Relaxed structures from a DFT study of Cu on Ga's site at the As core of the Frank partial of vacancy type in GaAs (F-43m)

They can include metastable forms and reference structures, such as a clean host or a free molecule. Learned potentials proposed many of the starting structures, and made any amorphous part.

The defect in the dipole's cell (As308CuGa307, charge -2), relaxed in r2SCAN:
616
Lattice="21.3215 -21.2769 -1.8854 20.0624 21.2769 1.9412 0 0 16.0337" pbc="T T T"
Ga 10.286 -3.539 -0.053
Ga 26.292 -11.039 0.03
As 26.292 -8.579 0.034
Ga 28.54 -7.614 0.009
As 33.07 -7.456 0.033
Ga 7.87 -6.592 0.044
As 28.513 -5.204 0.023
Ga 24.009 -4.542 0.041
As 7.919 -4.139 0.033
Ga 30.557 -3.881 0.035
Ga 3.367 -2.946 0.031
As 24.103 -2.107 0.039
Ga 29.545 -1.698 0.036
Ga 26.366 -1.223 0.022
As 3.523 -0.468 0.043
As 37.712 -0.356 0.05
As 19.112 -18.345 0.091
Ga 21.507 -17.589 0.092
As 21.591 -15.123 0.072
Ga 23.954 -14.348 0.057
Ga 16.95 -14.102 0.077
As 23.974 -11.88 0.05
As 17.004 -11.637 0.07
Ga 19.351 -10.95 0.064
Ga 12.431 -10.394 0.078
As 19.381 -8.5 0.062
As 12.445 -7.944 0.089
Ga 21.703 -7.755 0.052
Ga 14.811 -7.382 0.058
Ga 35.274 -6.264 0.052
As 21.71 -5.309 0.052
As 14.843 -4.953 0.059
Ga 17.185 -4.326 0.065
As 35.281 -3.736 0.05
Ga 37.642 -2.853 0.056
As 17.244 -1.908 0.086
Ga 19.555 -1.173 0.068
Ga 12.624 -0.634 0.068
Ga 14.938 2.106 0.214
As 12.594 1.725 0.851
Ga 9.467 7.569 1.789
As 7.231 -0.619 1.94
As 7.36 6.198 1.946
As 14.088 7.646 1.923
As 9.534 10.031 1.879
Ga 11.684 11.33 1.912
Ga 27.465 -14.284 2.035
As 27.474 -11.78 2.045
Ga 29.688 -10.624 2.018
As 29.762 -8.158 2.033
Ga 25.152 -7.765 2.041
Ga 31.893 -6.787 2.041
As 25.152 -5.313 2.042
Ga 27.411 -4.385 2.027
As 31.89 -4.274 2.041
As 4.518 -3.831 2.033
Ga 6.904 -3.088 2.039
Ga 34.056 -2.936 2.048
As 27.73 -1.953 2.03
Ga 22.994 -1.247 2.048
As 34.067 -0.305 2.041
Ga 4.891 0.277 2.029
Ga 31.877 0.995 2.03
As 22.988 1.181 2.045
Ga 25.295 1.956 2.033
As 4.997 2.801 2.007
As 32.158 3.478 2.021
Ga 7.415 3.61 1.973
Ga 34.544 4.032 2.024
As 25.301 4.363 2.023
As 18.535 4.522 2.043
Ga 27.646 4.932 2.02
Ga 20.82 5.304 2.026
As 34.654 6.519 2.013
As 27.725 7.364 2.005
As 20.845 7.743 1.993
Ga 30.104 7.872 2.008
Ga 23.158 8.486 1.997
Ga 16.329 8.578 1.963
As 30.125 10.327 1.999
As 23.19 10.927 1.982
As 16.305 11.022 1.95
Ga 25.529 11.619 1.989
Ga 18.61 11.865 1.965
As 25.57 14.061 1.978
As 18.638 14.321 1.955
Ga 20.98 15.108 1.966
As 21.051 17.565 1.959
As 22.692 -18.412 2.102
Ga 17.944 -17.494 2.094
As 25.126 -15.155 2.068
As 18.067 -15.014 2.08
Ga 20.432 -14.283 2.077
As 20.483 -11.817 2.067
As 13.549 -11.334 2.07
Ga 22.821 -11.05 2.056
Ga 15.901 -10.713 2.073
As 22.844 -8.589 2.053
As 15.923 -8.264 2.072
As 8.958 -7.557 2.051
Ga 18.269 -7.621 2.066
Ga 11.305 -6.943 2.061
As 18.295 -5.185 2.069
As 11.317 -4.47 2.054
Ga 20.607 -4.453 2.059
Ga 13.722 -4.104 2.066
As 20.689 -2.017 2.061
As 13.697 -1.711 2.059
Ga 16.069 -1.076 2.076
Ga 38.961 0.45 2.051
As 16.252 1.315 2.09
Ga 18.515 2.091 2.062
Ga 13.972 5.247 2.124
As 11.553 4.739 2.514
As 12.734 1.494 3.376
As 10.848 6.876 3.662
Ga 12.891 8.27 3.904
As 12.89 10.707 3.923
As 15.148 14.247 3.944
As 17.504 17.597 3.949
As 19.976 20.875 3.947
Ga 26.278 -11.038 4.049
As 26.283 -8.576 4.049
As 12.448 -7.934 4.04
Ga 28.516 -7.582 4.03
As 33.075 -7.472 4.043
As 28.499 -5.182 4.039
Ga 24.013 -4.543 4.048
Ga 30.555 -3.878 4.042
As 35.281 -3.738 4.05
Ga 3.362 -2.956 4.022
Ga 29.544 -1.696 4.017
Ga 26.369 -1.228 4.045
As 3.503 -0.476 3.994
Ga 1.174 0.388 3.999
As 30.535 0.502 4.038
Ga 35.363 0.515 4.036
As 26.399 1.153 4.046
Ga 21.857 2.02 4.05
Ga 15.025 2.106 4.023
As 8.544 2.597 4.035
As 35.62 3.047 4.032
Ga 3.775 3.636 3.981
As 28.737 4.121 4.043
As 21.913 4.454 4.037
Ga 31.125 4.484 4.038
Ga 24.219 5.196 4.043
Ga 17.422 5.341 4.045
As 31.212 6.941 4.017
Ga 33.577 7.484 4.019
As 24.272 7.625 4.001
As 17.436 7.776 3.986
Ga 26.611 8.284 3.988
Ga 19.73 8.585 3.998
As 26.643 10.715 3.986
As 19.748 11.034 3.976
Ga 29.017 11.266 3.999
Ga 15.128 11.767 3.952
Ga 22.074 11.801 3.983
As 22.123 14.255 3.973
Ga 24.478 14.984 3.981
Ga 17.467 15.128 3.957
Ga 19.878 18.399 3.957
As 19.112 -18.346 4.102
Ga 21.506 -17.591 4.105
As 21.587 -15.124 4.086
Ga 23.947 -14.351 4.074
Ga 16.949 -14.108 4.082
As 23.965 -11.882 4.064
As 17.004 -11.642 4.074
Ga 19.351 -10.952 4.072
Ga 12.438 -10.384 4.059
As 19.383 -8.502 4.068
Ga 21.705 -7.757 4.059
Ga 14.812 -7.366 4.083
Ga 7.862 -6.621 4.058
Ga 35.275 -6.267 4.058
As 21.713 -5.311 4.06
As 14.838 -4.931 4.09
Ga 17.186 -4.323 4.075
As 7.898 -4.158 4.054
Ga 37.64 -2.852 4.063
As 24.105 -2.109 4.053
As 17.243 -1.904 4.061
Ga 19.554 -1.167 4.055
Ga 12.69 -0.792 4.125
As 37.711 -0.355 4.053
Ga 8.181 0.078 4.105
As 19.56 1.264 4.091
As 15.163 4.501 4.084
Ga 10.268 -3.637 4.169
Ga 11.011 3.09 4.239
As 10.334 -1.221 4.811
Ga 28.614 1.83 4.8
Ga 9.562 7.315 5.787
As 9.599 9.872 5.835
As 7.349 6.142 5.901
As 13.992 7.521 5.939
Ga 11.683 11.304 5.926
As 27.49 -11.807 6.038
Ga 29.718 -10.673 5.96
As 29.774 -8.191 6.006
Ga 31.891 -6.786 6.039
Ga 27.41 -4.375 6.046
As 31.889 -4.27 6.046
As 4.472 -3.85 6.041
As 27.749 -1.947 6.045
As 34.126 -0.336 6.048
Ga 4.665 0.322 6.03
Ga 31.935 0.875 6.039
Ga 25.222 1.916 6.04
As 4.958 2.81 6
As 32.155 3.415 6.03
Ga 7.39 3.582 6.007
Ga 34.529 4.022 6.034
As 25.342 4.344 6.028
Ga 27.671 5.066 6.025
Ga 20.803 5.292 6.042
As 34.652 6.51 6.026
As 27.711 7.462 6.012
As 20.856 7.735 5.999
Ga 30.107 7.891 6.015
Ga 16.245 8.511 5.981
Ga 23.167 8.485 6.003
As 30.133 10.341 6.006
As 23.189 10.925 5.989
As 16.282 10.976 5.962
Ga 25.533 11.594 5.996
Ga 18.589 11.842 5.975
As 25.565 14.042 5.988
As 18.627 14.305 5.964
Ga 20.972 15.098 5.971
As 21.046 17.558 5.964
As 22.697 -18.411 6.117
Ga 17.941 -17.493 6.103
As 25.143 -15.156 6.077
As 18.063 -15.012 6.09
Ga 20.427 -14.282 6.087
Ga 27.503 -14.321 6.051
As 20.48 -11.816 6.077
As 13.539 -11.315 6.076
Ga 22.816 -11.047 6.068
Ga 15.9 -10.729 6.078
As 22.842 -8.586 6.064
As 15.926 -8.285 6.074
Ga 25.149 -7.758 6.052
As 8.974 -7.571 6.06
Ga 18.269 -7.628 6.073
Ga 11.36 -7.088 6.075
As 25.152 -5.307 6.054
As 18.292 -5.193 6.074
As 11.41 -4.665 6.079
Ga 20.604 -4.46 6.064
Ga 13.743 -4.01 6.098
Ga 6.845 -3.167 6.062
Ga 34.071 -2.952 6.055
As 20.662 -2.026 6.065
As 13.85 -1.567 6.134
Ga 22.971 -1.258 6.054
Ga 16.198 -1.035 6.084
As 6.925 -0.641 6.099
Ga 38.963 0.449 6.061
As 22.944 1.17 6.051
As 16.05 1.368 6.131
Ga 18.38 2.107 6.079
As 18.504 4.534 6.07
Ga 13.889 5.069 6.07
As 12.102 3.429 6.374
As 10.379 -1.194 7.339
Ga 28.614 1.832 7.273
As 10.706 6.851 7.847
Ga 12.825 8.191 7.937
As 12.874 10.657 7.936
Ga 26.291 -11.039 8.045
As 26.291 -8.58 8.048
Ga 28.539 -7.614 8.024
As 33.07 -7.459 8.049
As 28.512 -5.204 8.039
Ga 10.282 -3.621 7.985
Ga 3.362 -2.957 8.049
Ga 26.367 -1.222 8.038
Ga 8.323 0.192 7.979
Ga 1.163 0.391 8.038
As 30.534 0.502 8.038
As 26.4 1.158 8.034
As 35.619 3.044 8.039
Ga 3.785 3.639 8.009
As 28.736 4.127 8.012
As 21.921 4.451 8.04
Ga 31.125 4.484 8.018
Ga 24.224 5.194 8.015
As 31.212 6.942 8.018
Ga 33.574 7.498 8.023
As 24.269 7.623 8.013
As 17.445 7.777 7.982
Ga 26.609 8.278 8.033
Ga 19.737 8.583 7.992
As 26.64 10.709 8.012
As 19.748 11.03 7.981
Ga 29.012 11.255 8.01
Ga 15.108 11.752 7.958
Ga 22.073 11.795 7.99
As 15.142 14.24 7.952
As 22.113 14.247 7.981
Ga 24.465 14.963 7.986
Ga 17.463 15.126 7.964
As 17.504 17.598 7.957
Ga 19.882 18.401 7.965
As 19.992 20.878 7.958
As 19.11 -18.345 8.109
Ga 21.505 -17.587 8.116
As 21.588 -15.121 8.09
Ga 23.951 -14.347 8.081
Ga 16.95 -14.103 8.094
As 23.973 -11.88 8.067
As 17.004 -11.638 8.086
Ga 19.351 -10.951 8.082
Ga 12.432 -10.401 8.093
As 19.382 -8.501 8.078
As 12.448 -7.95 8.104
Ga 21.703 -7.756 8.069
Ga 14.816 -7.389 8.074
Ga 7.87 -6.635 8.062
Ga 35.273 -6.266 8.069
As 21.711 -5.31 8.068
As 14.849 -4.96 8.074
Ga 24.009 -4.541 8.058
Ga 17.192 -4.328 8.081
As 7.916 -4.171 8.052
Ga 30.557 -3.881 8.052
As 35.279 -3.737 8.067
Ga 37.639 -2.853 8.073
As 24.105 -2.107 8.055
As 17.246 -1.909 8.102
Ga 29.546 -1.697 8.053
Ga 19.558 -1.173 8.083
Ga 12.696 -0.603 8.109
As 3.495 -0.474 8.064
As 37.706 -0.356 8.066
Ga 35.36 0.513 8.061
As 19.566 1.258 8.052
Ga 21.861 2.017 8.056
As 8.583 2.814 8.053
As 15.105 4.519 8.117
Ga 17.379 5.345 8.08
Ga 14.949 2.114 8.233
Ga 10.729 4.331 8.166
As 12.601 1.728 8.896
Ga 9.473 7.557 9.807
As 14.089 7.65 9.943
As 9.534 10.021 9.895
Ga 11.684 11.326 9.93
Ga 29.687 -10.623 10.032
As 29.761 -8.158 10.047
Ga 27.411 -4.384 10.043
As 27.73 -1.953 10.047
Ga 4.822 0.3 10.046
Ga 31.876 0.995 10.047
Ga 25.295 1.956 10.049
As 4.977 2.808 10.034
As 32.158 3.478 10.038
Ga 34.544 4.031 10.04
As 25.301 4.363 10.04
Ga 27.646 4.931 10.037
Ga 20.821 5.303 10.043
As 7.362 6.176 9.961
As 34.654 6.518 10.029
As 27.725 7.363 10.022
As 20.844 7.743 10.01
Ga 30.104 7.869 10.024
Ga 23.158 8.483 10.014
Ga 16.332 8.578 9.981
As 30.126 10.323 10.016
As 23.188 10.925 9.999
As 16.306 11.022 9.967
Ga 25.529 11.61 10.006
Ga 18.611 11.865 9.982
As 25.565 14.054 9.995
As 18.637 14.321 9.972
Ga 20.979 15.105 9.984
As 21.047 17.563 9.976
As 22.692 -18.413 10.123
Ga 17.943 -17.494 10.112
As 25.127 -15.157 10.086
As 18.067 -15.014 10.098
Ga 20.432 -14.283 10.097
Ga 27.467 -14.288 10.057
As 20.483 -11.817 10.085
As 27.474 -11.782 10.055
As 13.549 -11.337 10.087
Ga 22.821 -11.05 10.074
Ga 15.902 -10.716 10.09
As 22.844 -8.589 10.07
As 15.925 -8.267 10.09
Ga 25.152 -7.765 10.056
As 8.961 -7.566 10.074
Ga 18.271 -7.623 10.083
Ga 11.311 -6.96 10.079
Ga 31.893 -6.787 10.057
As 25.152 -5.313 10.058
As 18.297 -5.187 10.086
As 11.325 -4.484 10.088
Ga 20.609 -4.454 10.075
As 31.89 -4.274 10.057
Ga 13.731 -4.116 10.081
As 4.51 -3.835 10.052
Ga 6.905 -3.163 10.061
Ga 34.056 -2.936 10.065
As 20.692 -2.017 10.075
As 13.708 -1.722 10.089
Ga 22.996 -1.247 10.063
Ga 16.08 -1.078 10.095
As 7.181 -0.654 10.061
As 34.066 -0.305 10.058
Ga 38.951 0.451 10.067
As 22.989 1.18 10.061
As 16.254 1.315 10.11
Ga 18.518 2.091 10.079
Ga 7.394 3.584 10.063
As 18.535 4.522 10.061
Ga 13.985 5.253 10.147
As 11.566 4.73 10.562
As 12.743 1.486 11.41
As 10.846 6.875 11.687
Ga 12.892 8.27 11.926
As 12.89 10.707 11.942
Ga 28.516 -7.581 12.045
Ga 29.544 -1.696 12.035
As 3.496 -0.479 12.02
Ga 1.17 0.388 12.01
Ga 15.033 2.107 12.047
As 35.619 3.047 12.049
Ga 3.777 3.634 12.035
As 31.212 6.94 12.035
Ga 33.577 7.482 12.036
As 24.272 7.624 12.019
As 17.437 7.777 12.005
Ga 26.611 8.281 12.005
Ga 19.731 8.585 12.015
As 26.643 10.712 12.004
As 19.748 11.034 11.993
Ga 29.018 11.256 12.018
Ga 15.128 11.767 11.97
Ga 22.075 11.8 12.001
As 15.147 14.246 11.961
As 22.122 14.254 11.991
Ga 24.479 14.974 12.003
Ga 17.466 15.127 11.974
As 17.502 17.596 11.965
Ga 19.875 18.397 11.976
As 19.963 20.874 11.966
As 19.113 -18.346 12.12
Ga 21.508 -17.593 12.127
As 21.589 -15.125 12.103
Ga 23.951 -14.352 12.096
Ga 16.949 -14.108 12.1
As 23.966 -11.882 12.081
As 17.004 -11.642 12.092
Ga 19.351 -10.952 12.09
Ga 26.279 -11.038 12.063
Ga 12.438 -10.387 12.075
As 26.283 -8.577 12.063
As 19.383 -8.501 12.086
As 12.45 -7.938 12.061
Ga 21.705 -7.757 12.076
As 33.075 -7.469 12.06
Ga 14.813 -7.367 12.099
Ga 7.864 -6.621 12.079
Ga 35.275 -6.266 12.075
As 21.713 -5.311 12.077
As 28.499 -5.182 12.055
As 14.84 -4.934 12.109
Ga 24.013 -4.544 12.066
Ga 17.187 -4.325 12.09
As 7.9 -4.16 12.092
Ga 30.555 -3.878 12.059
As 35.281 -3.737 12.067
Ga 3.362 -2.959 12.053
Ga 37.64 -2.852 12.081
As 24.105 -2.11 12.07
As 17.252 -1.907 12.078
Ga 19.56 -1.167 12.069
Ga 26.369 -1.228 12.062
As 37.71 -0.355 12.072
As 30.535 0.502 12.056
Ga 35.363 0.515 12.055
As 26.399 1.153 12.063
As 19.562 1.264 12.108
Ga 21.858 2.02 12.066
As 8.55 2.593 12.09
As 28.736 4.12 12.06
As 15.165 4.502 12.108
As 21.913 4.454 12.054
Ga 31.125 4.483 12.055
Ga 24.219 5.195 12.06
Ga 17.423 5.342 12.063
Ga 10.27 -3.63 12.196
Ga 12.688 -0.807 12.152
Ga 8.219 0.074 12.229
Ga 11.018 3.073 12.286
Ga 28.614 1.83 12.817
As 10.358 -1.237 12.852
Ga 9.55 7.329 13.814
As 7.349 6.152 13.916
As 9.598 9.882 13.85
Ga 11.683 11.308 13.944
Ga 29.717 -10.666 13.977
As 29.774 -8.185 14.022
Ga 4.735 0.29 14.032
As 4.985 2.797 14.025
As 32.155 3.415 14.047
As 25.342 4.344 14.046
Ga 27.671 5.066 14.042
As 34.652 6.511 14.044
As 13.993 7.522 13.959
As 27.711 7.462 14.03
As 20.856 7.735 14.016
Ga 30.107 7.89 14.033
Ga 16.244 8.512 13.999
Ga 23.167 8.485 14.021
As 30.133 10.341 14.026
As 23.189 10.925 14.007
As 16.282 10.977 13.98
Ga 25.533 11.594 14.015
Ga 18.589 11.843 13.993
As 25.566 14.042 14.01
As 18.627 14.305 13.981
Ga 20.971 15.098 13.991
As 21.045 17.557 13.98
As 22.705 -18.413 14.132
Ga 17.942 -17.493 14.12
As 25.149 -15.161 14.093
As 18.064 -15.012 14.107
Ga 20.429 -14.282 14.104
Ga 27.506 -14.309 14.066
As 20.482 -11.816 14.095
As 27.49 -11.798 14.054
As 13.538 -11.313 14.095
Ga 22.818 -11.047 14.085
Ga 15.899 -10.727 14.096
As 22.843 -8.586 14.081
As 15.925 -8.283 14.093
Ga 25.15 -7.76 14.069
As 8.973 -7.564 14.084
Ga 18.268 -7.626 14.091
Ga 11.359 -7.08 14.091
Ga 31.891 -6.784 14.056
As 25.152 -5.309 14.071
As 18.291 -5.192 14.093
As 11.407 -4.664 14.104
Ga 20.602 -4.46 14.082
Ga 27.41 -4.376 14.064
As 31.89 -4.268 14.063
Ga 13.735 -4.004 14.111
As 4.481 -3.847 14.061
Ga 6.842 -3.094 14.079
Ga 34.072 -2.952 14.072
As 20.661 -2.025 14.084
As 27.748 -1.947 14.063
Ga 22.971 -1.258 14.072
Ga 16.199 -1.039 14.097
As 34.127 -0.336 14.067
Ga 38.97 0.448 14.078
Ga 31.936 0.875 14.057
As 22.944 1.169 14.068
Ga 25.222 1.915 14.057
Ga 18.382 2.108 14.096
Ga 7.423 3.593 14.099
Ga 34.529 4.022 14.052
As 18.505 4.535 14.088
Ga 13.885 5.069 14.094
Ga 20.803 5.293 14.059
As 13.861 -1.567 14.155
As 6.981 -0.614 14.208
As 16.056 1.365 14.15
As 12.087 3.457 14.419
Ga 28.614 1.832 15.291
As 10.3 -1.126 15.395
As 10.701 6.86 15.865
Cu 8.372 0.231 16.007
Ga 3.799 3.626 16.023
As 28.736 4.127 16.03
Ga 31.125 4.485 16.036
Ga 24.224 5.195 16.033
As 31.212 6.942 16.036
Ga 33.573 7.499 16.041
As 24.269 7.624 16.031
As 17.445 7.777 15.999
Ga 12.819 8.191 15.954
Ga 19.736 8.583 16.01
As 12.874 10.658 15.953
As 26.639 10.711 16.03
As 19.748 11.03 15.998
Ga 29.011 11.263 16.029
Ga 15.106 11.752 15.975
Ga 22.072 11.797 16.008
As 15.142 14.241 15.969
As 22.114 14.248 15.998
Ga 24.464 14.972 16.007
Ga 17.463 15.126 15.981
As 17.506 17.598 15.973
Ga 19.884 18.401 15.984
As 20 20.878 15.977
Ga 1.192 0.386 16.054
As 30.533 0.502 16.055
Ga 35.364 0.513 16.079
As 26.4 1.158 16.052
As 19.566 1.258 16.07
Ga 21.86 2.017 16.073
As 8.627 2.765 16.078
As 35.62 3.045 16.056
As 15.106 4.514 16.135
As 21.921 4.451 16.057
Ga 17.376 5.345 16.097
Ga 26.609 8.28 16.05
Ga 10.619 4.339 16.162
